[PBEsol] SnSi3O8 (P2): average distance from Si to its 6 nearest neighbors = 1.813 Å
[PBEsol] WPCl, neutral W on the P site in a sheet, 36 atoms per supercell: vertical height h between the lowest and highest atoms = 3.535 Å, average outward movement of the atoms coordinating the defect site = -0.008 Å, maximum atomic displacement in the host lattice = 0.134 Å
[HSE06@PBE] MgCdTe2 (I-42d), (110) surface plane, thickness t = 9.1 Å: IP = 6.03 eV
[PBE] Y4PS3 (Pm-3m): ρ = 4.661 g/cm³, avg. NN distance rNN = 2.781 Å, lattice parameter a = 5.561 Å, average distance from S to its 6 nearest neighbors = 2.781 Å, average distance from P to its 6 nearest neighbors = 2.781 Å
[rVV10] NbWSSe3 (Pmm2), Ta substituting for Nb (next to 4 S and 2 Se), 1 in 4: substitution energy E_sub = 0.12 eV
[r2SCAN] ZnGeO3 (C2/m): volume per atom = 10.5 Å³/atom
[PBE+D3(BJ)] MoCrO5S (Pm) (remark: without LO-TO splitting): highest phonon wavenumber at q = 0 (without LO–TO splitting) = 1008 cm-1
[PBEsol] Zn3SiGe2Cl18, 2D slab: IP = 7.64 eV
[PET-OMAD-S (machine-learned potential)] Si3C2Ge (Imm2), (100) surface plane, thickness t = 8.0 Å: specific surface energy = 1.63 J/m2
[HSE06] 3R-MoSSe, 2D slab, number of layers: 4 (remark: doubtful: the step to a band edge, which was taken from another method's bands, may not hold here): E_vac − EF = 3.50 eV
[r2SCAN] Cs2SeBr6 (Fm-3m): lattice parameter a = 10.87 Å, ρ = 4.259 g/cm³, avg. NN distance rNN = 2.873 Å, minimum distance between any two atoms = 2.595 Å
[PBEsol] tetragonal SiS2 (I-42d), (110) surface plane, thickness t = 11.7 Å: electron affinity = 4.34 eV
[PW91] Ga2NAs (P3m1), (11-20) surface plane, thickness t = 3.6 Å: electron affinity = 3.17 eV
[r2SCAN+D3(BJ)] wurtzite AlN (P63mc), (10-10) surface, 13.6 Å film (remark: doubtful: it includes the strain energy of another functional's geometry): specific surface energy = 2.69 J/m2
[PBE] HfTa2C3 (P2/m), neutral C monovacancy (site 3 of 4), 24 atoms per supercell: D(E) averaged from about 0.4 eV below to about 0.4 eV above EF = 0.304 states/eV per atom
[PBEsol] CdHfO3 (R3c): lattice parameter a = 5.524 Å, lattice parameter c = 14.38 Å, ρ = 8.888 g/cm³, avg. NN distance rNN = 2.083 Å, minimum distance between any two atoms = 2.050 Å